Simulation summary

PBEsol gives Ru3Co2Ni (11-20) (space group P3m1, #156) (3.9 Å thick film) a work function of 4.55 eV.
LDA gives LiP (010) (space group P2_1/c, #14) (7.4 Å thick film) a work function of 4.48 eV.
r2SCAN predicts that Sc2C (11-20) (space group R-3m, #166) (13.2 Å thick film) has a work function of 2.79 eV.
PBEsol gives PdAg5 (100) (space group Cmmm, #65) (8.1 Å thick film) a work function of 4.57 eV.
HISS gives the (100) surface of Au3Ag5 (space group I-4m2) (10.2 Å film) a work function of 4.40 eV.
r2SCAN+SOC gives Nb2RuTe4 (110) (space group C2/m, #12) (3.5 Å thick film) a work function of 4.72 eV.
r2SCAN predicts that Ag4Cu (001) (space group C2/c, #15) (6.9 Å thick film) has a work function of 4.51 eV.
GAM predicts that the (101) surface of Zr4TiZn (space group P4/mmm) (12.0 Å film) has a work function of 3.33 eV.
PBEsol predicts that SrRuGe3 (11-20) (space group P6_3/mmc, #194) (9.2 Å thick film) has a work function of 4.14 eV.
MS1 predicts that the (110) surface of Y2NiZn (space group Fm-3m) (12.1 Å film) has a work function of 3.29 eV.
r2SCAN gives WPt5 (010) (space group Cmmm, #65) (5.9 Å thick film) a work function of 5.16 eV.
HSE06 gives Hf3Si (110) (space group I-4, #82) (7.6 Å thick film) a work function of 3.38 eV.
HSE12+SOC gives the (001) surface of YAl (space group Cmcm) (6.6 Å film) a work function of 3.48 eV.
AM05 gives a (11-20)-oriented slab of KPtF6 (thickness ≈ 7 Å, Cl substituted for the outermost F) a work function of 6.81 eV.
r2SCAN predicts that a (100) film of CaIr2GaSi (about 8 Å thick (on the ordered crystal's own axes)) has a work function of 4.16 eV.
r2SCAN+SOC predicts that Au2AgZn (11-20) (space group R-3m, #166) (13.1 Å thick film) has a work function of 4.51 eV.
optPBE-vdW gives a (001)-oriented slab of Sc5Bi4Se (film thickness ~15 Å, plane indexed on the ordered lattice, As replacing the outermost Bi atoms) a work function of 3.81 eV.
HISS predicts that a (110)-oriented slab of TiRuIrAl (thickness ≈ 11 Å, Tl substituted for the outermost Al) (remark: doubtful: this k-mesh is coarse for a metal) has a work function of 4.45 eV.
r2SCAN predicts that Pt2NiCu3 (100) (space group C2/m, #12) (11.7 Å thick film) has a work function of 4.81 eV.
PBEsol gives FeB-type LaSi (001) (6.0 Å thick film) a work function of 2.96 eV.
HISS gives Au5In2 (110) (space group C2/c, #15) (9.6 Å thick film) (remark: doubtful: the cells may differ in a second way, such as a distortion that only some of them made, so their differences needn't come from the stated change) a work function of 4.75 eV.
r2SCAN+SOC gives Sc3Zn2Ga (110) (space group P4/mmm, #123) (7.0 Å thick film) a work function of 4.01 eV.
MS0 predicts that NbRhNi (100) (space group Amm2, #38) (13.5 Å thick film) has a work function of 4.46 eV.
LDA predicts that IrAl3 (010) (space group Pnma, #62) (11.5 Å thick film) has a work function of 3.74 eV.